Calculated properties

amorphous gallium-zinc oxide (2:1 Ga:Zn), Zn atom (neighbours O at 1.96, 2.00, 2.06, 2.11 and 2.17 Å; nearest metal Ga at 2.75 Å; 3.37 Å from the defect) at an O vacancy (charge +2; the missing O was bonded to 3 Ga; nearest metals Ga at 2.4 Å, Ga at 2.5 Å, Ga at 2.6 Å, Ga at 2.8 Å and Zn at 3.0 Å) | HSE06 ΔSCF on r²SCAN geometries (remark: not checked against measurements; a learned potential made the glass; includes a lasting rearrangement of the glass; without the cell's charged background, about 0.2 eV higher per unit of positive charge) | core-level Zn 2p binding-energy shift (relative to its element's mean in the defect-free film) -0.46 eV
single Ir atom on unsupported 1H-phase MoSe2 monolayer with a Mo vacancy and three of the Se atoms bonded to it also missing, cut from the upper face | rev-vdW-DF2 on r²SCAN+rVV10 geometries (remark: not checked against measurements; the top is a crossing of two electronic states; leaving the opening costs more) | barrier to pass through the sheet from where it lands (from above) 0.14 eV | barrier to pass through the sheet from where it lands (from below) 0.04 eV
amorphous Ga2O3 (a-Ga2O3), Ga atom (neighbours O at 1.81, 1.87, 1.97 and 2.17 Å; nearest metal Ga at 2.98 Å; 1.86 Å from the defect) at an O vacancy (charge +1; the missing O was bonded to 3 Ga; nearest metals Ga at 1.7 Å, Ga at 1.9 Å, Ga at 2.5 Å, Ga at 3.0 Å and Ga at 3.5 Å) | LAK on r²SCAN geometries (remark: a learned potential made the glass; this form is never the stable one in HSE06) | net s spin on the atom (in its PAW sphere) 0.032 electrons | net p spin on the atom (in its PAW sphere) 0.057 electrons | net d spin on the atom (in its PAW sphere) 0.013 electrons
hexagonal Ru (ruthenium metal) in P63/mmc, No. 194, freestanding 2.35 nm (0001) film, number of atomic layers N = 11 | r2SCAN | density of states at the Fermi level 0.863 states/(eV atom)